Simulation summary

formula  symmetry  functional  remark  electron effective mass m* [m_e]
RbFeF6  No. 166  DFT-LDA  doubtful  5.87
Li2CdGeS2Se2  C2  GGA-PBEsol  -  0.20
Cd4BeSeTe4  No. 160  GGA-PBEsol  -  0.08
CaZn3S2Se2  No. 160  r2SCAN+rVV10  -  0.19
AgAuInAlS2Se2  No. 5  GGA-PBEsol  -  0.16
Ba4Cl3FAt4  No. 121  rVV10  -  0.44
RbAgBr2  No. 129  mBEEF  -  0.33
Cd5S2Te3  R3m  r²SCAN  -  0.11